Calculated properties

Q: What does r²SCAN+rVV10 give for monolayer CdBr₂ on monolayer InSe in antiparallel AbbA BaC stacking (stacking sequence read from the bottom up, capital letters denote anions, lattice-matched by strain) (remark: not checked against measurements)?
A: The valence band maximum relative to the vacuum above (at 0.26 of the way from Γ to K) is -6.183 eV, the share of the valence band maximum on layer 1 from the bottom is 95 %, the share of the valence band maximum on layer 2 from the bottom is 5 %, the conduction band minimum relative to the vacuum above (at Γ) is -4.181 eV, the share of the conduction band minimum on layer 1 from the bottom is 81 % and the share of the conduction band minimum on layer 2 from the bottom is 19 %.

Q: What does rev-vdW-DF2 with spin-orbit coupling give for a bilayer of H-WSTe (S-W-Te from the bottom) on WSe2 in AbA BcB stacking (stacking sequence read from the bottom up, capital letters denote anions, lattice-matched by strain) (remark: not checked against measurements)?
A: The valence band maximum relative to the vacuum above (at Γ) is -3.819 eV, the share of the valence band maximum on layer 1 from the bottom is 56 %, the share of the valence band maximum on layer 2 from the bottom is 44 %, the conduction band minimum relative to the vacuum above (at 0.56 of the way from Γ to K) is -3.337 eV, the share of the conduction band minimum on layer 1 from the bottom is 5 % and the share of the conduction band minimum on layer 2 from the bottom is 95 %.